First-principles data

ordered Mg0.5Cd0.25Hg0.25Te (P3m1) | r²SCAN | E_f: -0.71 eV atom⁻¹
CaPdAgZn (R3m) | r²SCAN | E_f: -0.42 eV atom⁻¹
Ta2CrFeRu2 (C2/m) | SevenNet-l3i5 (machine-learned potential) | E_f: -0.20 eV atom⁻¹
ordered Cs1.5Rb0.5Li2SiO4 (P1) | SevenNet-0+D3(BJ) (machine-learned potential) | E_f: -2.31 eV atom⁻¹
SrCaAl2O5 (Cm) | GGA-PBEsol | E_f: -3.06 eV atom⁻¹
Hf3Pd2In3 (P-62m) | GGA-PBEsol | E_f: -0.50 eV atom⁻¹
Cs5CuAs2 (R-3m) | PET-OMat-S+D3(BJ) (machine-learned potential) | E_f: -0.30 eV atom⁻¹
WReS3Se (Cm) | HSE06+D3(BJ) (remark: doubtful: it includes the strain energy of another functional's geometry) | E_f: -0.61 eV atom⁻¹
Pd6Sn2Si (P-62m) | HSE06 (remark: doubtful: it includes the strain energy of another functional's geometry) | E_f: -0.83 eV atom⁻¹
GeBi2S4 (R-3m), freestanding sheet, 1 ML | HSE06 (remark: doubtful: it includes the strain energy of another functional's geometry) | E_f: -0.27 eV atom⁻¹
In4Ga3N7 (I-4m2) | HSE06 | E_f: -0.14 eV atom⁻¹
Na2CdSTe (P3m1) | r²SCAN | E_f: -1.02 eV atom⁻¹